{"formula": "rhombohedral Ga3PO7", "sg": "R3m, no. 160", "case": "nitrogen replacing oxygen (N_O) (1-fold site), 1 of 21 replaced", "xc": "PBEsol", "lattice constant a [Å]": 7.935, "unit cell dimension c [Å]": 6.779, "mean shortest interatomic distance from the doping site [Å]": 1.638, "change in cell volume per atom [%]": 0.680}
{"formula": "tetragonal ordered Hf0.25Ti0.75", "sg": "P4/mmm, no. 123", "case": "molybdenum replacing hafnium (Mo_Hf), 1 of 8 replaced", "xc": "r²SCAN", "DOS within ~0.4 eV of EF [states/eV per atom]": 1.526}